{"compound": "MgLaNi2Ga2", "space_group": "P-3m1", "system": "+0.8% biaxial strain in the (0001) plane", "method": "PBEsol", "density of states within about 0.2 eV of the Fermi level [states/eV per atom]": 0.633, "energy relative to the unstrained cell [meV/atom]": 1.167, "mean in-plane stress, positive in tension [GPa]": 1.596}
{"compound": "GaBN2", "space_group": "P3m1", "method": "GW (G₀W₀@HSE06)", "calculated smallest direct gap [eV]": 5.337}
{"compound": "Mg3Pd4Ga2", "space_group": "P-3m1", "system": "-2.4% biaxial strain in the (0001) plane", "method": "optB86b-vdW", "calculated band gap [eV]": 0.00}
{"compound": "Hf4N3", "space_group": "R-3m", "system": "+3% biaxial strain in the (0001) plane", "method": "r2SCAN", "density of states within about 0.2 eV of the Fermi level [states/eV per atom]": 0.303, "energy relative to the unstrained cell [meV/atom]": 34.52, "mean in-plane stress, positive in tension [GPa]": 13.59}
{"compound": "Ba3Cr2O8", "space_group": "R-3m", "method": "LDA", "net magnetic moment [μB per atom]": 0.15}
{"compound": "Cu3AgNb4O12", "space_group": "P1", "system": "at 7.5 GPa", "method": "HSE06", "calculated band gap [eV]": 1.96}
{"compound": "Sr2Ca4SeTe5", "space_group": "C2/m", "system": "-1% uniaxial strain along [010]", "method": "HSE06", "calculated smallest direct gap [eV]": 3.070, "hole mass (harmonic mean over directions) [m_e]": 0.353, "energy relative to the unstrained cell [meV/atom]": 0.615, "uniaxial stress, positive in tension [GPa]": -0.564}
{"compound": "Ta2CoCu", "space_group": "I4/mmm", "method": "HSE06", "volume [Å³ per atom]": 14.5}
{"compound": "Pd5InSb", "space_group": "P4/mmm", "method": "r2SCAN", "volume [Å³ per atom]": 17.3}
{"compound": "SnBiTe3", "space_group": "P21/m", "method": "r2SCAN+rVV10", "volume [Å³ per atom]": 33.3}
{"compound": "ZrMoSi", "space_group": "Pnma", "method": "PBEsol", "volume [Å³ per atom]": 16.5}
{"compound": "BaIrPtO6", "space_group": "P312", "system": "+1% biaxial strain in the (0001) plane, other dimensions held", "method": "PBEsol", "calculated band gap [eV]": 0.00}